Calculated properties

SrRh₄Zn₆ intermetallic in P-6m2, wavelength: 633, thickness: 10 by PBEsol, from the optical spectrum -> free-carrier plasma frequency ωp 3.82 eV
praseodymium palladium silicide PrPdSi₃ in I4mm by r2SCAN, from the optical spectrum -> free-carrier plasma frequency ωp 4.99 eV
ThNi2P2 in P4/nmm by r2SCAN, from the optical spectrum -> free-carrier plasma frequency ωp 3.24 eV
lithium calcium hafnium nitride Li₂Ca₅Hf₁₀N₁₆ in R-3m by r2SCAN+rVV10, from the optical spectrum -> free-carrier plasma frequency ωp 3.60 eV